Simulation summary

## Ti2TaSi5Ge (space group P1)
r2SCAN meta-GGA results
D_calc: 6.277 g/cm3
mean distance to the closest neighbouring atom: 2.565 Å
cell parameter a: 4.753 Å
lattice parameter b: 4.759 Å
lattice parameter c: 6.600 Å
mean bond length at the Ge site for 10-fold coordination: 2.696 Å

## VNbTaN₃ (space group P3m1)
r2SCAN meta-GGA results
enthalpy of formation: -1.32 eV per atom

## ZrHfCTe (space group P6₃mc), neutral tellurium-site vacancy, 32-atom cell
r2SCAN meta-GGA results
average outward breathing displacement of the defect's nearest neighbours: -0.006 Å
maximum change in position of a host atom: 0.048 Å

## InZr₅ (space group Cmmm), (100)-oriented surface, 4.4 Å film
HSE06 hybrid DFT results
remark: doubtful: it includes the strain energy of another functional's geometry
surface energy per unit area: 1.48 J/m2

## Zn₅MgO₆ (space group C2/m)
DFT-LDA results
electron band mass: 0.21 m₀

## GeSi₆C (space group Pmm2)
rev-vdW-DF2 results
electronic density of states near the Fermi level (within about 0.4 eV): 0.077 states/eV per atom

## CdAt₂ (space group R3̄m), 2D slab, 4 layers
HSE06+D3 results
electron affinity (EA): 3.99 eV

## In4GaAs4Sb (space group I-4m2), (100) surface, 8.6 Å film
DFT-LDA results
ionization potential: 4.78 eV

## Ni₉CoMn₂ (space group P4/mmm), iron on the manganese site, 1 in 8
r2SCAN meta-GGA results
electronic density of states near the Fermi level (within about 0.4 eV): 0.712 states/eV per atom
spin polarization near the Fermi level: -57.55 %
total magnetization of the cell: 62.25 μ_B
largest local spin magnetic moment μ_spin: 3.666 μ_B

## Pt2Pd2Sn (space group C2/m)
PET-OMat-S (machine-learned potential) results
incompressibility: 175 GPa

## Sn₆AuNi (space group R3̄)
DFT (PBEsol) results
electronic density of states near the Fermi level (within about 0.2 eV): 0.403 states/eV per atom
modulus of rigidity (Hill average): 18.91 GPa
E_VRH: 52.09 GPa
second-order elastic constant C11: 107.2 GPa
second-order elastic constant C12: 65.62 GPa
second-order elastic constant C13: 57.80 GPa

## TaTlFr₂O₄ (space group Imm2), neutral tantalum-site vacancy, 32-atom cell
r²SCAN+D3(BJ)-ATM results
computed largest E_g near the Fermi energy: 1.538 eV
computed energy of the lowest unoccupied state relative to the highest occupied state: 1.538 eV

## NiMg₇O₈ (space group P4/mmm), copper on the magnesium site (site 3 of 4), 1 in 28
r²SCAN+rVV10 results
remark: doubtful
substitutional energy: 4.87 eV

## Cu₄Y₃Si₃Ge (space group Imm2)
DFT (PBEsol) results
enthalpy of formation: -0.70 eV per atom

## NbHf₆C₇ (space group R3̄m), neutral carbon self-interstitial, 42-atom cell, from the pure elements
MACE-MPA-0 (machine-learned potential) results
defect formation energy: 3.91 eV

## Ca2CuO3 (space group Immm), Y substituting for Ca, 10% Y
r2SCAN meta-GGA results
cell parameter a: 3.235 Å
lattice parameter b: 3.788 Å
lattice parameter c: 12.18 Å
average bond length at the dopant site (7 nearest neighbors): 2.372 Å
lattice volume change on a per-atom basis: 0.386 %

## Ni₂Hf₂Mg (space group P4/mbm), (100)-oriented surface, 10.8 Å film
r2SCAN meta-GGA results
vacuum work function: 3.85 eV

## PdV (space group Pnma), (110)-oriented surface, 7.9 Å film
HISS results
vacuum work function: 4.13 eV

## AlPt₃Fe₂ (space group Cmmm), (010)-oriented surface, 11.7 Å film
DFT (PBEsol) results
surface energy per unit area: 2.14 J/m2

## FeAl3 (space group P42/mnm), (001) surface, 6.3 Å film
DFT (PBEsol) results
surface energy per unit area: 2.29 J/m2

## K2N2F (space group C2/m), (010) surface, 7.6 Å film
rMS-RPBEl results
computed energy band gap: 0.00 eV

## Pt₂La₂SbP (space group P3m1), (112̄0)-oriented surface, 4.4 Å film
DFT (PBEsol) results
electron affinity (EA): 3.03 eV

## Ti3RhPt2 (space group P4/mmm), (110) surface, 8.0 Å film
PET-OMAD-S (machine-learned potential) results
surface energy per unit area: 2.16 J/m2

## AgTlO2 (space group R-3m), (11-20) surface, 8.6 Å film
DFT (PBEsol) results
electron affinity (EA): 5.23 eV

## Y₈NSe₃S₃ (space group R3̄m), neutral sulfur-site vacancy, 30-atom cell, from the pure elements
PET-MAD-S 1.6 (machine-learned potential) results
defect formation energy: 4.41 eV

## CuInTe2 (space group Pmn21), (100) surface, 6.6 Å film
r²SCAN+SOC results
remark: doubtful: it includes the strain energy of another functional's geometry
surface energy per unit area: 0.31 J/m2

## Sn₂Pt₄YCa (space group P6̄m2), silver on the platinum site (next to 3 Ca, 4 Pt, 3 Sn and 1 Y), 1 in 16
rev-vdW-DF2 results
electronic density of states near the Fermi level (within about 0.4 eV): 0.475 states/eV per atom

## Hg₂CdSe₂Te (space group Cmc2₁), (100)-oriented surface, 19.8 Å film
HSE06 hybrid DFT results
ionization potential: 5.70 eV

## AlNb₆HfC₄ (space group P6̄m2)
r2SCAN meta-GGA results
cell parameter a: 3.139 Å
lattice parameter c: 19.67 Å

## Sr2SnBiO6 (space group Fm-3m)
DFT (PBEsol) results
enthalpy of formation: -2.00 eV per atom

## In₄Zn₃La₂Mg (space group C222), germanium on the indium site (site 2 of 3), 1 in 12
HSE06 hybrid DFT results
substitutional energy: 0.30 eV

## AlN (space group Fm-3m), Mn substituting for Al, 1 in 16
HSE06 hybrid DFT results
remark: doubtful
computed largest E_g near the Fermi energy: 1.595 eV
expt.: undoped AlN (hexagonal): band gap = 6.2 eV (300 K, direct)